HfO2(-111) (monoclinic, fluorinated, F coverage 18.3 nm⁻²), C atom (bonded to 3 H and C, and to Hf of the surface) of intact adsorbed AlMe2(OiPr), coverage 0.76 per nm² by HSE06 ΔSCF on r2SCAN+rVV10 geometries (remark: its lab check passed, but had no case like this; the surface is metastable, as it has a lower form; a bond of the surface opens) => C 1s BE (vs. E_vac of the adsorbate-free surface, one-point calibration to experiment) 292.41 eV